Crystal & Symmetry & Case & Method & Result \\
\hline
Mo4NiPt3 & Pmmn & (100) surface & r2SCAN meta-GGA & surface energy per unit area 2.5 J/m2 \\
NaZnSbSe4 & I-4 & - & r²SCAN+rVV10 & ΔHf -0.6 eV per atom \\
Ni6Ir15Cu2Au4 & C2/m & (001) surface, slab: large & r2SCAN meta-GGA & H adsorption energy (r2SCAN) 0.17 eV; O adsorption energy (r2SCAN) 2.20 eV; difference in adsorption energies (H minus O) at the r²SCAN level -2.02 eV \\
AgAuSiTe4Zn & No. 82 & - & r2SCAN meta-GGA & shear modulus G 19 GPa; modulus of elasticity in tension 51 GPa \\
As4B5O20Sb & No. 82 & - & r2SCAN meta-GGA & ρ_calc 3.74 g/cm³; decomposition energy ΔEd (compound minus competing phases) 39 meV atom⁻¹; E_coh 5.20 eV per atom \\
ZrTa2O7 & C2/c & interstitial H & the study of a defect (r²SCAN, against HSE06's band edges) & E_f(defect) at EF = (EV + EC)/2 for the most favorable chemical potentials -0.06 eV \\
CsO5Sc3 & No. 63 & - & r2SCAN meta-GGA & bulk modulus K 85 GPa \\
Ca3MoO6 & No. 167 & - & r2SCAN meta-GGA & volume 13 Å³/atom \\